Task: estimate the r²SCAN result for Mg interstitial in a-SrTiO3 (charge q = +2, E_F − E_VBM = E_g/2, mean of the per-cell minimum-energy sites) (remark: not checked against measurements; a learned potential made the glass).
Answer: E_sol (ref. bulk Mg) -3.38 eV and solution energy relative to a free magnesium atom -5.09 eV

Q: What does r2SCAN+rVV10 on rescaled r2SCAN geometries give for a He_{i} center in TiAl3 (titanium trialuminide) [No. 139] (ground-state configuration, 1 Ti and 4 Al around He, gaseous He as reservoir) (remark: not checked against measurements)?
A: The heat of solution without zero-point correction is 3.48 eV and the ΔE_sol (with r2SCAN ZPE correction) is 3.59 eV.

Task: estimate the PBEsol on r2SCAN geometries result for gold at the nitrogen position in tantalum nitride (Ta5N6) [No. 193] (remark: not checked against measurements).
Answer: dissolution energy of Au with bulk Au and N2 as reference states 5.31 eV

Task: estimate the optB86b-vdW on r2SCAN geometries result for a Nb_{Ta} center in Ta2C (ditantalum carbide) [No. 164] (remark: not checked against measurements).
Answer: solution energy of Nb relative to bulk Nb and bulk Ta 0.16 eV

Task: estimate the r²SCAN result for Co on Os's site in OsAl [Pm-3m] (rich limits set by the pure elements or spontaneous vacancies, ignoring other compounds) (remark: not checked against measurements).
Answer: solution energy of Co under Os-rich conditions, relative to bulk Co 0.00 eV and solution energy of Co under Al-rich conditions, relative to bulk Co -0.89 eV

Task: estimate the RPBE on rescaled r2SCAN geometries result for Ar trapped at a vacancy of Ir in AlIr [No. 221] (Ar adjacent to 8 Al and 6 Ir, E_f(vacancy) included, reference states: Ar gas for the solute, pure Ir for the removed atom) (remark: not checked against measurements; the real crystal is probably full of vacancies, unlike this ideal one).
Answer: heat of solution without zero-point correction 8.34 eV and ΔE_sol (with r2SCAN ZPE correction) 8.38 eV

Q: What does optB86b-vdW on r2SCAN geometries give for an Y_{W} center in WC (tungsten monocarbide) [No. 187] (element-rich limits at μ_i = μ_i(pure element) or where a vacancy formation energy reaches zero, other compounds neglected) (remark: not checked against measurements; may not be converged with the cell's size)?
A: The solution energy of Y under W-rich conditions, relative to bulk Y is 3.74 eV and the solution energy of Y under C-rich conditions, relative to bulk Y is 3.24 eV.

Q: What does PBEsol on rescaled r2SCAN geometries give for a P_{i} center in Ti (titanium) [No. 194] (most favorable position, P 6-fold coordinated by Ti, with respect to P in gaseous P2) (remark: not checked against measurements)?
A: The heat of solution without zero-point correction is -2.12 eV and the ΔE_sol (with r2SCAN ZPE correction) is -2.07 eV.